Computed values

Formula & System & Method & Remark & Surface energy per unit area (mean of both faces) [J/m²] & E$_{rel}$ (reference: bulk monoclinic P21/c) [meV per cation] & Magnitude of the vacuum-level step across the film [eV] \\
\hline
slab model of the tetragonal Hf$_{0.5}$Zr$_{0.5}$O$_2$ (101) surface (P42/nmc, free-standing, 5 cation layers) & indexed on a 3.6 × 3.6 × 5.2 Å cell, Hf and Zr in alternate planes, 1×2 cell, bare & LDA on r2SCAN+rVV10 geometries & not checked against measurements; it may have no barrier to the lower form; only metastable & 1.43 & 485.8 & 0.02 \\